First-principles data

* monoclinic HfO2 (space group P2_1/c, monoclinic), Si-Sr pair (Si_Hf–Sr_Hf), charge -1, spin 1/2, about C1 symmetry, nucleus: Sr with 7 O at 2.27 to 2.61 Å, part of the defect, 4.41 Å from the atom with the most spin: PBEsol on HSE06 geometries (remark: this charge is never the stable one; the isotropic part lacks core polarization) a_iso(⁸⁷Sr) -5.64 MHz, b(⁸⁷Sr) (hyperfine convention A∥ = a + 2b) -1.44 MHz
* tetragonal SrTiO3 (space group I4/mcm, tetragonal), Al-vacancy pair (Al_Ti–V_O), charge +2, spin 1/2, on the O site with 4 Sr and 2 Ti at a mean 2.49 Å, about C1 symmetry, nucleus: Sr with 11 O at 2.64 to 2.80 Å, 2.67 Å from the atom with the most spin: r²SCAN on HSE06 geometries (remark: some of the distortion may be the host's own; the isotropic part lacks core polarization) a_iso(⁸⁷Sr) 6.16 MHz, b(⁸⁷Sr) (hyperfine convention A∥ = a + 2b) 0.35 MHz
* monoclinic ZrO2 (space group P2_1/c, monoclinic), Sr-vacancy pair (Sr_Zr–V_O), charge +1, spin 1/2, on the O site with 3 Zr at a mean 2.09 Å, about C1 symmetry, nucleus: Sr with 7 O at 2.29 to 3.01 Å, part of the defect, 4.24 Å from the atom with the most spin: PBEsol on HSE06 geometries (remark: this charge is never the stable one; the isotropic part lacks core polarization) a_iso(⁸⁷Sr) -2.12 MHz, b(⁸⁷Sr) (hyperfine convention A∥ = a + 2b) -2.31 MHz
* hafnium zirconium oxide (HfZrO4) (space group Pc, monoclinic), Si-Sr pair (Si_Hf–Sr_Hf), polar orthorhombic phase, Hf and Zr in alternate (001) planes, charge -1, spin 1/2, about C1 symmetry, nucleus: Sr with 8 O at 2.35 to 2.93 Å, part of the defect, 4.54 Å from the atom with the most spin: DD-PBE0 on HSE06 geometries (remark: this charge is never the stable one; the isotropic part lacks core polarization) a_iso(⁸⁷Sr) -4.60 MHz, b(⁸⁷Sr) (hyperfine convention A∥ = a + 2b) -1.31 MHz